Simulation summary

Compound & Symmetry & Case & Theory & Remark & Result \\
\hline
MnCo & Pm-3m & - & LDA & - & mean atomic volume 10.7 Å^3/atom \\
TiW$_4$ & Fmmm & - & MACE-MPA-0 (machine-learned potential) & - & compression modulus 270 GPa \\
GeSb2Te4 & R-3m & +3% biaxial strain in the (0001) plane & PET-OMat-S (machine-learned potential) & - & energy relative to the unstrained structure 6.278 meV per atom; average of the two in-plane principal stresses (tension taken as positive) 1.107 GPa \\
MoReTe$_4$ & P-6m2 & - & LDA & - & electronic DOS in a window of about ±0.2 eV centered on the Fermi energy 0.601 states/eV per atom \\
PbGe$_3$Si$_{14}$C$_2$ & Pm & +2% isotropic strain within the (100) plane & PET-MAD-S 1.6 (machine-learned potential) & - & energy relative to the unstrained structure 9.349 meV per atom; average of the two in-plane principal stresses (tension taken as positive) 3.642 GPa \\
Pb3SiC6 & R3m & - & TPSS & - & electronic DOS in a window of about ±0.2 eV centered on the Fermi energy 0.290 states/eV per atom \\
TaW2Mo5 & P4/mmm & - & LDA & doubtful: it includes the strain energy of another functional's geometry & formation energy per atom -0.07 eV per atom \\
Ta2Si5C4Ge3 & R3m & at 1 GPa & vdW-DF2 & - & electronic DOS in a window of about ±0.4 eV centered on the Fermi energy 0.387 states/eV per atom \\